Formula & Case & Method & Mean bond length ⟨Cd–Cl⟩ [Å] & Average cadmium–water bond length [Å] & Number of H-bonds donated to outer-shell waters & Number of solute–outer water hydrogen bonds with the solute as acceptor \\
\hline
[CdCl3(H2O)3]− in water & octahedral, singlet & B3LYP-D4/C-PCM with 12 explicit outer waters & 2.641 & 2.405 & 6 & 9 \\